Calculated properties

With LDA on r2SCAN+rVV10 geometries, we obtain for t-Hf₀.₅Zr₀.₅O₂(100) (space group P42/nmc) between N-terminated TiN(111) electrodes in short circuit (8 cation planes thick, ordered alloy, clamped to the polar phase's lattice, pseudocubic indices, fourfold axis in the plane along the polar phase's long axis, rock-salt TiN strained to fit the film, abrupt single-domain model) (remark: not checked against measurements; the film didn't stay uniform, so its phase and any polarization are only the starting ones; an electrode reconstructed; an electrode reconstructed in the reference capacitor) a relative energy (same capacitor with a polar film = 0) of 93 meV per formula unit.
With r2SCAN+rVV10, we obtain for a HfO₂(001) thin-film capacitor (monoclinic P21/c phase, Pt(110) electrodes, short-circuited) (film of 8 cation layers held to the polar phase's cell, 2-fold axis a along the polar phase's long axis, face-centred cubic Pt in-plane strained to the film, abrupt, single domain) (remark: not checked against measurements; the electrode is strained by up to 6.2%; an electrode reconstructed; an electrode reconstructed in the reference capacitor) a relative energy (same capacitor with a polar film = 0) of -29 meV per formula unit and an interface-and-field contribution to the energy relative to the polar capacitor of 0.10 J/m².